Simulation summary

With HSE06-D3(BJ)//r²SCAN+rVV10 with a CCSD(T) cluster correction, we obtain for the etch step (*O)2Si(OH)2 + HCOOH(g) → (*O)Si(OCHO)(OH)2 + *OH (HCOOH breaking the Si-O back bond; once the site has reacted with 1 H2O) on a-SiO2 (4.1 OH/nm²) (initial coordination shell of the reacting Si: 4 O at 1.61, 1.63, 1.63 and 1.63 Å, scissile bond 1.63 Å, supercell area 1.45 nm²) (remark: r2SCAN+rVV10 missed its lab check on barriers; one patch of a glass that a learned potential made; one site of one small amorphous model; the surface is metastable, as it has a lower form) a reaction barrier measured from the adsorbed initial state of 1.54 eV, an E(TS) − E(separated reactants) of 0.70 eV and a reverse barrier of 0.67 eV. Calculations on the etch step (*Si)2(*SiH)Si(OH) + HF(g) + HF(g) → (*Si)2(*SiH)SiF + HF(g) + H2O(g) (HF replacing OH, with a second HF as the proton's relay) on Si(100)-(2×1), with one OH and one H on each dimer, and every OH on the same side of the row (1.18 nm² cell) with r²SCAN+rVV10 (remark: this method missed its lab check on barriers; a barrierless path may exist; a higher saddle may lie on the way; the saddle covers only a later part of the step) yield a reaction barrier with respect to the adsorbed reactant of 0.46 eV, an energy of the transition state relative to the isolated reactants of -0.73 eV and a highest overall barrier between any state and a later state, with the desorption step counted of 0.90 eV.